Simulation summary

At the transition-state theory on rev-vdW-DF2//r2SCAN+rVV10 (no better than guessing on published processes) level, the initial uptake of SiH3(NSi2H6) with no inhibitor on clean (100) face of TiN versus amorphous Si<sub>3</sub>N<sub>4</sub> carrying 4.3 NH<sub>2</sub> and 4.3 NH groups per square nanometer (precursor partial pressure 10 Pa) (remark: this method missed its lab check on sticking probabilities; first steps on ideal surfaces, not a film's selectivity; one patch of a glass that a learned potential made; the slab has a lower form; this approach missed its lab check on selectivity; uptake on Si3N4 may be too low; uptake on TiN(100) may be too high) shows a log10 of the uptake rate on TiN(100) over that on Si<sub>3</sub>N<sub>4</sub> at 150 °C of 9.0.